Crystal	Case	Method	Interatomic distance R(Co-N) for the bond cleaved during the reaction [Å]	Mayer bond order (MBO) of the Co–N bond cleaved during the reaction	Interatomic distance R(Zn-C) for the bond cleaved during the reaction [Å]	Mayer bond order (MBO) of the Zn–C bond cleaved during the reaction	Co–C separation for the bond created by the reaction [Å]	MBO(Co–C) for the bond formed during the reaction
reactant complex of the gas-phase ligand exchange Co(Me-amd)2 + Zn(C2H5)2 → Co(Me-amd)(C2H5) + Zn(Me-amd)(C2H5)	quartet; Me-amd: N,N'-dimethylacetamidinate	ωB97X-D3(BJ)	2.02	0.98	1.99	0.96	3.56	0.00